Computed values

Crystal	Space group	System	Theory	Remark	Result
1T-tin diselenide	-	Bi_Sn, site fraction 1/9	LDA	-	computed highest occupied to lowest unoccupied eigenvalue gap 0.000 eV
trigonal TiSn2Se6	P-3m1, trigonal	Sn_Ti^0, 36 atoms per supercell	LDA	-	computed highest occupied to lowest unoccupied eigenvalue gap 0.000 eV
diamond cubic silicon	-	V_Si^0, 32 atoms per supercell	HSE06	-	computed highest occupied to lowest unoccupied eigenvalue gap 0.000 eV
tetragonal zirconium silicon sulfide	P4/nmm, tetragonal	Ga_Si, dopant: Ga, 25%	PBE	-	computed highest occupied to lowest unoccupied eigenvalue gap 0.000 eV
orthorhombic CdZn5O6	Pmm2, orthorhombic	Cu_Zn (site 1 of 3), site fraction 1/10	vdW-DF-cx	-	computed highest occupied to lowest unoccupied eigenvalue gap 0.000 eV
trigonal BiSbTe2	P3m1, trigonal	-	HSE06@PBE	doubtful: the step to a band edge, which was taken from another method's bands, may not hold here	computed highest occupied to lowest unoccupied eigenvalue gap 0.115 eV
trigonal InGaAlAs3	P3m1, trigonal	Sn_Al, site fraction 1/4	LDA	-	computed highest occupied to lowest unoccupied eigenvalue gap 0.000 eV
monoclinic CdZnW2O8	P2, monoclinic	N_O (site 2 of 4), dopant: N, 12.5%	HSE06@PBE	-	computed highest occupied to lowest unoccupied eigenvalue gap 2.226 eV; net spin magnetic moment per cell 1 μB; maximum spin magnetic moment on a single atom 0.270 μB
trigonal gallium arsenide	P3m1, trigonal	Fe_Ga, site fraction 1/18	r2SCAN+rVV10	-	computed highest occupied to lowest unoccupied eigenvalue gap 0.165 eV
Bi3SbTe6	-	V_Bi^0 (site 1 of 3) in a sheet, 20 atoms per supercell	PBEsol+D3	doubtful: the cell, or its vacuum, may be too small for this result	computed highest occupied to lowest unoccupied eigenvalue gap 0.000 eV
trigonal Ge2SbAsTe5	P3m1, trigonal	Sb_As^0, 36 atoms per supercell	revPBE	-	computed highest occupied to lowest unoccupied eigenvalue gap 0.132 eV
trigonal Tl3Al3P3SbAs2	P31m, trigonal	V_Tl^0 (next to 3 P and 1 Sb), 36 atoms per supercell	LDA	-	computed highest occupied to lowest unoccupied eigenvalue gap 0.000 eV
trigonal ordered Cd0.5Hg0.5S	P3m1, trigonal	-	LDA	-	computed highest occupied to lowest unoccupied eigenvalue gap 0.000 eV
FeCoF4	Cmmm	neutral F vacancy (next to 2 Co and 1 Fe), 24-atom cell	RPBE	doubtful: the moment doesn't fit the electron count, so bands are partly filled on this k-mesh	computed highest occupied to lowest unoccupied eigenvalue gap 0.000 eV
orthorhombic HfZrTi2O8	Cmm2, orthorhombic	H_i^0, 24 atoms per supercell	PBE	-	computed highest occupied to lowest unoccupied eigenvalue gap 0.000 eV
trigonal SnSi2Ge3	P3m1, trigonal	Si_Ge^0 (site 4 of 6), 48 atoms per supercell	PBEsol	-	computed highest occupied to lowest unoccupied eigenvalue gap 0.000 eV